DFT results

crystal & space group & system & method & remark & result \\
\hline
Zr$_{8}$CTe$_{6}$ & C2/m & NM calculation & DFT (r2SCAN) & - & formation energy from the elements -0.93 eV per atom \\
Hf$_{5}$Pa$_{3}$Sr$_{2}$N$_{10}$ & C2/m & - & DFT (r2SCAN) & - & incompressibility 211 GPa \\
ZnCsPH$_{4}$Br$_{4}$ & P2$_{1}$/c & - & hybrid DFT (HSE06) & - & calculated minimum direct band gap 5.16 eV \\
SiB$_{2}$S & I$\bar{4}$2d & - & DFT (r2SCAN) & - & shear modulus μ 147 GPa; Young's modulus 325 GPa \\
NaLa3SiSe3 & I4132 & - & DFT (r2SCAN) & - & total magnetic moment per atom 0.00 μB/atom \\
Mg$_{4}$Fe$_{8}$S$_{7}$O$_{32}$SeF$_{8}$ & P1 & - & r2SCAN+U & - & total magnetic moment per atom 0.00 μB/atom \\
AuLiO$_{2}$ & P4$_{2}$/mmc & - & DFT (r2SCAN) & - & density 8.35 g cm⁻³; energy above the convex hull of competing phases -88 meV atom⁻¹; cohesive energy E$_{c}$ 3.66 eV per atom \\
Pa$_{3}$AgO$_{8}$(0001) surface & P$\bar{3}$m1 & - & r2SCAN+rVV10 & may be polar & E$_{surf}$ 1.34 J/m2 \\